{"formula": "densified glassy SiO2", "case": "reaction Si-O + H2O → Si-OH + H-O of one molecule with one Si-O bond, at one 1.64 Å bond picked for a low product, with the attacked Si bonded to 4 O, and the leaving O to 2 Si at an angle of 123° to the bond", "xc": "r²SCAN+rVV10", "remark": "barely checked against measurements; the glass is a bond-switching model; probably about 0.2 eV too low, to judge by coupled cluster on molecules", "reaction barrier measured from the free molecule and the empty glass [eV]": 0.84, "E_act with respect to the molecule's most favorable state next to the bond [eV]": 0.93}